Simulation summary

Task: estimate the RPBE//r2SCAN+rVV10 result for the reaction Al(CH3)2* → AlCH3* + CH3* (decomposition of an adsorbed fragment; the group's CH3 moves to a surface Ga atom that is two bonds from its site, and its Al atom bonds to a surface As atom that is bonded to its site) at a threefold atom at the trench's edge and the dimer atom that it bears (Ga-CH3 and As-Al(CH3)2) on otherwise clean GaAs(001)-β2(2×4) (2.55 nm² cell) (remark: not checked against measurements; the surface rearranged as it relaxed).
Answer: ΔE_rxn 0.57 eV

Task: estimate the RPBE//rev-vdW-DF2 result for the reaction H2* + Cl* → HCl* + H* on Si-terminated Mo3Si(110) precovered with 8.9 Cl per nm² (periodic surface cell of 1.35 square nanometres) (remark: not checked against measurements; the layer rearranges into a higher form than its reference, and a lower one may exist).
Answer: ΔrE for separately adsorbed species -1.05 eV